[r²SCAN with semicore states] amorphous indium gallium zinc oxide with an atomic ratio of In:Ga:Zn = 1:2:1, O atom (bonded to 2 In, 1 Ga and 1 Zn at 1.86 to 2.35 Å), sample 6, generated by quenching, no defect introduced (remark: such values missed their lab check; a learned potential made the glass): ¹⁷O C_Q = -3.49 MHz
[rev-vdW-DF2] solid La(C12H19)3 (C12H19 has SMILES Cc1c(C)c(C)[c-](C(C)C)c1C), crystal of discrete molecules packed in C2/c, 4 f.u. in the primitive cell: D_calc = 1.353 g/cm^3, cell edge length parallel to the unique axis = 10.200 Å
[DD-PBE0 on r²SCAN geometries] one extra Mo atom in a BPSG network with three B and two P to every 14 Si, in charge state +1, mean value across supercells (remark: not checked against measurements; the glass is a bond-switching model; an electronic state is unsure): Em for migration 10 Å away from the lowest-energy site = 2.02 eV
[r2SCAN] heavily Zn-doped GaAlAs2 (P-4m2) with 3.12% substitution on the Al sublattice (3.4×10²⁰ cm⁻³), atomically ordered alloy, neutral dopants on a regular lattice, r2SCAN cell of the dopant-free crystal (remark: not checked against measurements): (E_VBM − EF)_SOC − (E_VBM − EF)_noSOC for the rigid-band pristine host with the same number of holes = 0.074 eV
[rev-vdW-DF2//r²SCAN+rVV10] α-quartz SiO2(0001) with 9.7 F per nm², after replacing 2.8 O per nm² by 2 F each, reaction O(surface) + 2 HF(g) → 2 F(surface) + H2O(g), A = 1.44 nm² per surface cell (remark: not checked against measurements): integral reaction energy at this coverage, averaged from zero coverage = -0.71 eV, interval-averaged reaction energy (coverage from 2.1/nm² to the current coverage) = -0.76 eV
[r²SCAN+rVV10 with HSE06 band edges] ordered GeSe0.75S0.25 [P-1], vanadium-for-germanium substitution, ordered alloy, 2i, first shell of 1 S plus 2 Se averaging 2.53 Å, optimal growth conditions for this defect, elemental-referenced chemical potentials -2.26 eV for V and 0 eV for Ge (remark: not checked against measurements): defect formation energy at the valence band maximum (q = 0) = 1.41 eV, ΔHf (EF = E_VBM + Eg/2) = 1.41 eV
[rev-vdW-DF2//r²SCAN+rVV10] rearranged form of bare β-Si3N4(0001), after replacing 2.0 N per nm² by 3 Br each, removal of one surface atom as SiBr4(g), 1.50 nm² cell (remark: not checked against measurements; a rebuilt layer, which a real surface needn't reach; an upper bound): energy required for removal at the least strongly held site found, any ligands being taken from the surface = 8.84 eV
[r2SCAN] In on As's site near the interface of HfO2 on In-terminated InAs(001), 5.0 Å into the InAs from interface 2, the lower cation-terminated (001) face of InAs against HfO2, at a site bonded to 4 In, Fermi level at the VBM of InAs, against tetragonal In and grey As (remark: one site in one model; includes a wider rearrangement of the stack; not checked against measurements): E^f (q = +3) = 3.06 eV
[PBEsol on r²SCAN geometries] Ti5Si3 [P63/mcm], vanadium-for-silicon substitution, rich limits from the elemental reference phases or the onset of spontaneous vacancy formation, neglecting secondary compound phases (remark: not checked against measurements): defect formation energy of dissolved V, Ti-rich chemical potentials, bulk V reference = 0.92 eV, defect formation energy of dissolved V, Si-rich chemical potentials, bulk V reference = 3.15 eV
[r²SCAN+rVV10] single H atom on free-standing 1L h-BN with a single B vacancy rimmed by 3 substitutional O atoms (remark: not checked against measurements; roughly relaxed, and needn't be a minimum or a saddle): constrained energy at the widest channel's bottleneck relative to the free atom = 0.92 eV
[r2SCAN] monoclinic-phase ZrO2(-111) without adsorbates, recoil ejection of O from the surface, kick 50° from the outward normal at a random open azimuth to the outermost O, which has 2 O-Zr bonds to the surface, 1.33 nm² cell at 0 K (remark: not checked against measurements): unrelaxed binding energy of O (cost of removal as a neutral atom, all atoms fixed) = 9.42 eV
[r²SCAN+rVV10] initially bare Si(111), with adatoms and rest atoms (2×2), after adsorbing 15.6 Br per nm², 1.53 nm² cell (remark: a rebuilt layer, which a real surface needn't reach; this method missed its lab check on level shifts): vacuum-referenced VBM of the slab's upper half = -6.01 eV, lowest unoccupied eigenvalue of the upper half of the slab, aligned to the vacuum level = -4.95 eV
[r²SCAN + T-matrix and Boltzmann transport] InAs, vanadium-for-indium substitution, neutral charge state, spin moment 2 μB, defect density 1×10²⁰ cm⁻³ (remark: this method missed its lab check; leaves out scattering by the defect's spin or reorientation; the host's gap nearly or wholly closes in this functional): avg. phonon-defect scattering rate (ΔIFC only, f = 0.5 THz) = 0.036 ns⁻¹, avg. phonon-defect scattering rate (ΔIFC only, f = 1 THz) = 1.1 ns⁻¹, avg. phonon-defect scattering rate (ΔIFC only, f = 1.5 THz) = 14 ns⁻¹, avg. phonon-defect scattering rate (ΔIFC only, f = 2 THz) = 36 ns⁻¹
[transition-state theory on RPBE//r²SCAN+rVV10] clean AlAs(110), reaction Sb(CH3)3(g) → Sb(CH3)2* + CH3* (dissociative adsorption; Sb(CH3)2 goes to the As atom and CH3 to the Al atom) at two bonded surface atoms (bare Al and bare As), 1.36 nm² cell (remark: r2SCAN+rVV10 missed its lab check on barriers; a higher saddle may lie on the way): base-10 logarithm of the forward reaction rate (s⁻¹ per vacant site) for the gaseous reactant at 1 Torr and 400 °C = -8.0, base-10 logarithm of the forward reaction rate (s⁻¹ per vacant site) for the gaseous reactant at 1 Torr and 550 °C = -6.3, base-10 logarithm of the forward reaction rate (s⁻¹ per vacant site) for the gaseous reactant at 1 Torr and 700 °C = -5.1, log10 of the rate constant (s⁻¹) for reaction from the adsorbed state at 400 °C = 2.2, log10 of the rate constant (s⁻¹) for reaction from the adsorbed state at 550 °C = 4.2, log10 of the rate constant (s⁻¹) for reaction from the adsorbed state at 700 °C = 5.6
[optB88-vdW on rev-vdW-DF2 geometries] pristine Al(111), ordered monolayer of the amine C12H27N (R-NH2 → RNH2*, R = dodecyl), 2-molecule cell, 4.15 molecules/nm² (remark: this kind of calculation missed its lab check; such changes were mostly too negative; noisy by about 0.05 eV; a thicker slab binds a little more weakly; its size may be too small, as electrons may leak into the layer): Φ_coated − Φ_uncoated = -2.48 eV
[ωB97M-V//ωB97X-D3(BJ)] gas-phase dissociative electron attachment e⁻ + CoCp(NMe3) → Co(NMe3)⁻ (as loosely held pieces) + Cp (remark: not checked against measurements): thermodynamic threshold (T = 0 K) = 3.29 eV
[rev-vdW-DF2 on r²SCAN+rVV10 geometries] amorphous CaMgSi2O6, reaction Si-O + HF → Si-F + H-O of one molecule with one Si-O bond, at one 1.65 Å bond picked as typical, with the attacked Si bonded to 4 O, and the leaving O to 2 Si at an angle of 121° to the bond (remark: not checked against measurements; a learned potential made the glass; other bonds change too; the search is unsure in glasses with a metal): energy of the unreacted molecule adjacent to the bond vs. the isolated molecule and guest-free glass = -0.63 eV
[r²SCAN+rVV10] CdI2-type HfS2, platinum-for-hafnium substitution (remark: the spin is unsure): number of unpaired electrons in the 0 charge state = 0.0, number of unpaired electrons in the -1 charge state = 1, number of unpaired electrons in the -2 charge state = 0.0, local magnetic moment on the Pt atom in charge state -1, within its PAW sphere = 0.39 μB
[ωB97X-D3(BJ)] transition state of the gas-phase silylation Ni(Me-amd)2 + Si2H6 → Ni(Me-amd)(SiH3) + SiH3N(C(CH3)(NCH3))(CH3), singlet path, step 2 of 2; Me-amd: N,N'-dimethylacetamidinate (remark: spin-contaminated): length of the Ni–N bond that is cleaved in the reaction = 1.92 Å, Mayer bond index of the Ni-N bond that the reaction cleaves = 0.70, length of the Si-Si bond cleaved in the reaction = 3.16 Å, Mayer bond index of the scissile Si–Si bond = 0.13, Ni–Si separation for the bond created by the reaction = 2.17 Å, Ni–Si Mayer BO (bond made in the reaction) = 0.76
[HSE06] 4H-SiC [P63mc], complex formed by a magnesium-for-silicon substitution and a magnesium-for-silicon substitution, 4H polytype, charge -1, spin 3/2, on the hexagonal site of Si and the quasi-cubic site of Si, about C1 symmetry, nucleus: Mg with 4 C at 2.05 to 2.15 Å, part of the defect, 2.09 Å from the atom with the most spin (remark: the isotropic part lacks core polarization): ²⁵Mg isotropic hyperfine coupling constant = 3.33 MHz, anisotropic ²⁵Mg hyperfine coupling constant b (A∥ = a + 2b) = -0.97 MHz
[r2SCAN] La at the Σ5 (210)[001] symmetric tilt grain boundary in bcc Mo, one solute atom per 0.89 nm² (remark: this method missed its lab check): E_seg,min (from a bulk Mo substitutional site, negative if bound) = -2.09 eV
[rev-vdW-DF2//r²SCAN+rVV10] clean Ag(111) surface after uptake of 4.6 Br atoms/nm², removal of one surface atom as Ag(g), A = 0.86 nm² per surface cell (remark: not checked against measurements; an upper bound): energy required for removal at the least strongly held site found, any ligands being taken from the surface = 3.10 eV
[HSE06 on r²SCAN geometries] amorphous In-Zn oxide (In:Zn = 2:1), O atom (bonded to 2 In and 2 Zn; 2.90 Å from the defect) at an O vacancy (charge 0; the missing O was bonded to 2 In and 1 Zn; nearest metals In at 1.5 Å, In at 1.9 Å, Zn at 2.1 Å, Zn at 3.6 Å and In at 3.6 Å) (remark: such values missed their lab check; a learned potential made the glass; includes a lasting rearrangement of the glass): ¹⁷O C_Q = 1.59 MHz
[r²SCAN+rVV10] amorphous phase of TiSi2O6, reaction Si-O + H2O → Si-OH + H-O of one molecule with one Si-O bond, one representative site, d(Si–O) = 1.61 Å, ∠Si–O–Si = 134°, attacked Si bound to 4 O, leaving O to 2 Si (remark: this method missed its lab check on reaction energies; a learned potential made the glass; other bonds change too; the search is unsure in glasses with a metal; the attacked bond doesn't fully break; counted from a lower form of the glass): Gibbs free energy of reaction at 25 °C with each gas at 1 bar = 0.85 eV, Gibbs free energy of reaction at 400 °C with each gas at 1 bar = 1.50 eV, Gibbs free energy of reaction at 900 °C with each gas at 1 bar = 2.34 eV
[r²SCAN+rVV10] bare TiN(100), I atom (bonded to Ti of the surface) of reacted HI (split into I (on Ti) and H (on Ti)), coverage 0.86 per nm² (remark: other products may be lower): I–Ti bond length to the surface = 2.77 Å, Δz above the uppermost heavy atom of the adsorbate-free surface = 2.8 Å
[rev-vdW-DF2] the reaction Al(N(CH3)2)2* + ZrBr4* → Al(N(CH3)2)2Br* + ZrBr3* on Al-terminated D023-ZrAl3(110) (remark: this method puts whole depositions too far uphill): reaction energy E_rxn, non-interacting separate adsorbates = 0.32 eV
[PBEsol on rescaled r²SCAN geometries] Mo3Si [Pm-3n], freestanding (100) thin film (t = 1.16 nm), 9-atomic-layer film at 300 K, mixed Mo–Si termination at each surface, current flow along the less conducting <100> direction in the film plane (remark: not checked against measurements): ballistic electrical conductance per unit width with a rigid -0.2 eV shift of the Fermi level = 9.85 G₀/nm, ballistic electrical conductance per unit width with a rigid -0.1 eV shift of the Fermi level = 10.8 G₀/nm, ballistic electrical conductance per unit width with a rigid +0.1 eV shift of the Fermi level = 10.5 G₀/nm, ballistic electrical conductance per unit width with a rigid +0.2 eV shift of the Fermi level = 10.4 G₀/nm
[rev-vdW-DF2//r²SCAN+rVV10] initially adsorbate-free anatase TiO2(001) with 3.1 × 10¹⁴ O atoms/cm² replaced, 2 Br for each O, removal of one surface atom as TiBr4(g), A = 1.28 nm² per surface cell (remark: not checked against measurements; a rebuilt layer, which a real surface needn't reach; an upper bound; the starting surface has a lower form): energy required for removal at the least strongly held site found, any ligands being taken from the surface = 2.90 eV
[ωB97M-V//PBE0-D3(BJ)] gas-phase reaction Sr(Me-amd)2 + H2O → Sr(OH)(Me-amd) + HMe-amd, Me-amd: N,N'-dimethylacetamidinato (remark: not checked against measurements): Gibbs free energy of reaction at 298 K and 1 bar = 16 kJ mol⁻¹, Gibbs free energy of reaction at 500 K and 1 bar = 4 kJ mol⁻¹, Gibbs free energy of reaction at 700 K and 1 bar = -8 kJ mol⁻¹
[HSE06] Si vacancy near the interface of a pseudomorphic Ge layer grown on Si(001), 3.4 Å into the Si from interface 1, at a site bonded to 4 Si, Fermi level at the VBM of Ge, against Si (remark: one site in one model; a nearby site is lower; a lower state of another sort isn't counted; the defect moves or rebonds away from this site; not checked against measurements): E^f (q = -1) = 3.83 eV
[r²SCAN ΔSCF on r²SCAN+rVV10 geometries] pristine W(110), surface W atom (bonded to 10 W, and to 2 C of the adsorbate; 0.1 Å above the adsorbate-free surface's top heavy atom) beside intact adsorbed ZrCp(NMe2)3, adsorbed at an areal density of 0.88/nm² (remark: its lab check passed, but had no case like this; partly dissociated, with a bond stretched by over 18%): W 4f7/2 binding energy (referenced to the Fermi level, calibrated to one measured line) = 31.33 eV, tungsten 4f7/2 core-electron binding energy shift (ΔCEBE) from the same level in the substrate = -0.06 eV, initial-state contribution to the W 4f7/2 core-level shift relative to the substrate peak = 0.10 eV, W 4f7/2 core-level shift from the substrate line (final-state part only) = -0.16 eV
[HISS] Al_Si in the vicinity of the SiO2/Si3N4 heterointerface, 1.1 Å into the amorphous SiO2 from interface 2, at a site bonded to 1 N + 3 O, Fermi level at the VBM of amorphous Si3N4, against fcc Al and Si (remark: one site in one model; a hybrid's energy for a metal is a doubtful reference; not checked against measurements): E^f (q = 0) = 1.62 eV, E^f (q = -1) = 2.19 eV